Calculated properties

[PBEsol] Ge2PbSi (P3m1), -1.6% strain applied along the [1-100] axis (remark: doubtful: the k-mesh, or the interpolation on it, may be too coarse): DOS within ~0.2 eV of EF = 0.145 states/eV per atom
[HSE06@PBE] ordered LiTa0.5Nb0.5O3 (C2), +0.5% strain applied along the [001] axis: calculated minimum vertical band gap = 5.849 eV
[r2SCAN+D3(BJ)] WMo3S8 (Pmm2): calculated electronic band gap = 0.99 eV
[rSCAN] O2Sc2Se (I4/mmm): conduction-band effective mass = 3.24 m_e